| formula | symmetry | case | method | remark | result |
|---|---|---|---|---|---|
| Co$_7$Ni | Fm-3m | - | r2SCAN meta-GGA | - | heat of formation 0.0 eV per atom |
| MgRuCoSi | F-43m | - | PET-OMat-S (machine-learned potential) | - | G$_{VRH}$ 86.87 GPa; VRH-averaged elastic modulus E 223.9 GPa; elastic stiffness c11 306.2 GPa; elastic stiffness c12 111.8 GPa; elastic stiffness c44 80.59 GPa; Poisson's ratio ν$_H$ in the Hill approximation 0.289 |
| La3Ni4InGa | Cm | - | SOGGA | doubtful: it includes the strain energy of another functional's geometry | heat of formation -0.4 eV per atom |
| V$_3$GaC$_2$ | P6$_3$/mmc | $\mathrm{Ge_{Ga}}$ center, 1-in-8 replacement | DFT-LDA | - | electronic density of states near the Fermi level (within about 0.4 eV) 0.579 states/eV per atom |
| BaSb$_2$B$_2$O$_7$ | R32 | $\mathrm{Hg_{B}}$ center, 1-in-6 replacement | DSH | - | calculated E$_{gap}$ (HOMO-LUMO) 2.280 eV; total spin moment per cell 1 μ_B; maximum local spin moment 0.211 μ_B |
| FeCo5Ni6 | Immm | - | DFT (PBEsol) | - | electronic density of states near the Fermi level (within about 0.4 eV) 1.082 states/eV per atom; electron spin polarization in an energy window around E$_F$ -66.12 %; maximum local spin moment 2.693 μ_B |
| BaRu$_2$Ge$_2$ | Fddd | neutral $\mathrm{V_{Ge}}$ center, 30-atom supercell, referenced to the pure elements | HSE06 hybrid DFT | doubtful: it includes the strain energy of another functional's geometry | energy of formation 4.8 eV |
| (001)-oriented TiVSi$_4$ surface | C2/m | film 21.2 angstroms in thickness | r²SCAN+rVV10 | - | electronic density of states near the Fermi level (within about 0.2 eV) 0.386 states/eV per atom |